First-principles data

rhombohedral Ba<sub>3</sub>MgO<sub>4</sub> (R-3c, no. 167) by r²SCAN+D4 -> highest Γ-point phonon frequency of the simulation cell 648.4 cm-1
orthorhombic Li<sub>3</sub>RhO<sub>4</sub> (Cmmm, no. 65), biaxially strained by -2% in the (010) plane by revPBE0 -> highest Γ-point phonon frequency of the simulation cell 709.5 cm-1, largest local spin magnetic moment μ<sub>spin</sub> 0.992 Bohr magnetons, energy relative to the unstrained structure 3.769 meV per atom, average of the two in-plane principal stresses (tension taken as positive) -3.493 GPa
Sc₂InAlGa₂N₆ (#6) by DFT-r2SCAN -> highest Γ-point phonon frequency of the simulation cell 687.7 cm-1, mixing energy relative to Sc<sub>2</sub>InGa<sub>3</sub>N<sub>6</sub> and Sc<sub>2</sub>InAl<sub>3</sub>N<sub>6</sub> in the Pm structure 8.269 meV per atom
monoclinic ZrPtS<sub>4</sub> (C2/m, no. 12) by HSE06+D3(BJ) -> highest Γ-point phonon frequency of the simulation cell 375.4 cm-1
cubic Zn<sub>2</sub>SiS<sub>4</sub> (Fd-3m, no. 227) by BEEF-vdW -> highest Γ-point phonon frequency of the simulation cell 413.9 cm-1, polycrystalline Poisson's ratio ν (Hill average) 0.339, v<sub>L</sub> (polycrystal) 5.687 km s⁻¹, transverse wave speed c<sub>T</sub> in a polycrystalline solid 2.804 km s⁻¹, Debye temperature derived from elastic moduli 354.9 K
In4P2NSb (Pmm2) by DFT-HSE06 -> highest Γ-point phonon frequency of the simulation cell 497.5 cm-1, mixing energy relative to In<sub>4</sub>N<sub>3</sub>Sb and In<sub>4</sub>P<sub>3</sub>Sb in the Pmm2 structure 34.74 meV per atom
triclinic Ga<sub>2</sub>SeS (P1, no. 1) by HSE06+D3(BJ) -> highest Γ-point phonon frequency of the simulation cell 353.6 cm-1, mixing energy relative to GaS and GaSe in the R-3m structure 3.959 meV per atom
monoclinic Al<sub>2</sub>Te<sub>3</sub>Se<sub>2</sub> (Cm, no. 8) by DFT-r2SCAN -> highest Γ-point phonon frequency of the simulation cell 378.0 cm-1, mixing energy relative to Al<sub>2</sub>Se<sub>5</sub> and Al<sub>2</sub>Te<sub>5</sub> in the I4/m structure 73.79 meV per atom